Simulation summary

At the PBE level, lonsdaleite (C) shows a harmonic average of the effective mass of holes over crystal directions of 0.458 m0. When C (diamond, Fd-3m) is measured, the hole mass is 1.1 m_e (single crystal, 1e+16 carriers per cm³, 300 K, type IIb, p-type, optical).
At the r²SCAN+D3(BJ) level, beta-SiBr₄ (+1.5% biaxial strain in the (100) plane) shows a computed energy gap of 4.65 eV.
According to HSE06+D3(BJ), zincblende GaAs (space group F-43m) has a computed direct band gap of 1.389 eV. Experimentally, it has a band gap of 1.43 eV (sphalerite, at Γ).
According to PBEsol, ordered Ge₀.₅Si₀.₅O₂ (space group Cmmm) (+2.4% uniaxial strain along [100], other dimensions held) (remark: without LO-TO splitting) has an ω_max(Γ) of 850 cm^-1.
According to r²SCAN+D3(BJ), Zr2As3PS12 (space group Pm) (+0.75% shear strain between [001] and [010]) has a lowest zone-center optical phonon frequency (negative if imaginary) of 51.08 cm^-1, an average high-frequency dielectric constant of 6.276 and a static refractive index n(0) averaged over directions of 2.505.
According to PBE, ordered GaSb₀.₅As₀.₅ (space group P3m1) (+1% biaxial strain in the (0001) plane) has a volume per atom of 27.3 A^3/atom.
According to PBEsol, ordered TaSi₀.₅Ge₀.₅ (space group Pmm2) (+1.5% uniaxial strain along [010]) has a longest Ta bond length in the first coordination shell of 3.152 angstrom and a strain averaged over the two transverse directions of -0.599 %.
According to PBEsol, SiC₃ (space group Imm2) (on the lattice of GeC3) has an average nearest-neighbor distance ⟨d_NN⟩ of 1.653 angstrom and an average Si-site bond length (4 nearest neighbors) of 1.916 angstrom.
At the LDA level, a free-standing 2D crystal of Bi₂Ga₂As₃Br₃ (on the lattice of Bi2In2As3Br3) (remark: doubtful) shows an IP of 5.74 eV.
At the PET-OMat-S (machine-learned potential) level, SnPb₂Si₃Ge₆ (space group P31m) (-0.8% biaxial strain in the (0001) plane) shows a volume per atom of 26.5 A^3/atom.
At the PBE+D3(BJ) level, Bi₃Te₂Se (space group P3m1) shows an a-axis length of 4.361 angstrom, a cell length c of 23.34 angstrom, a ρ of 8.306 g cm⁻³, an average nearest-neighbor distance ⟨d_NN⟩ of 3.037 angstrom, a distance from selenium to the closest atom in its first coordination shell of 2.911 angstrom and a longest Se bond length in the first coordination shell of 2.928 angstrom.
According to EAM (force field), TiTa (space group P3m1) has a volume per atom of 17.8 A^3/atom.
According to LDA, MgSiO₃ (space group C2/m) (-3% biaxial strain in the (100) plane) has an a-axis length of 12.66 angstrom, a unit-cell edge length b of 2.797 angstrom, a cell length c of 5.402 angstrom, a ρ of 3.532 g cm⁻³, an average nearest-neighbor distance ⟨d_NN⟩ of 1.674 angstrom and a distance from silicon to the closest atom in its first coordination shell of 1.579 angstrom. Experimentally, unstrained MgSiO3 (phase not stated) has a density of 3.19 g/cm³ (monoclinic).
At the PBE level, Ge2Sc2S5 (space group P-3m1) shows an effective mass of electrons of 0.38 m0.
According to HSE06, CrCuSeTe (space group P3m1) has a computed energy gap of 0.00 eV.
At the LDA level, Bi₂O₂Te (space group R3m) (at 8 GPa) shows a computed direct band gap of 0.498 eV.